Simulation summary

trigonal KNaSeO3 (space group P-3m1)
functional: r2SCAN
energy separation between the two highest valence bands: 0.04 eV

rhombohedral Tl6PaCl12 (space group R-3)
functional: r2SCAN+rVV10
EFG tensor eigenvalue Vzz for Tl: 9.31 ×10²¹ V/m²
ηQ(Tl): 0.41

orthorhombic Ni5Cu7 (space group Cmmm)
functional: r2SCAN
volume: 11.0 Å^3/atom

monoclinic RbSnICl2 (space group P21/m)
functional: r2SCAN+rVV10
NN Sn–Cl separation: 2.49 angstrom
NN Sn–I separation: 3.01 angstrom
NN Rb–Cl separation: 3.28 angstrom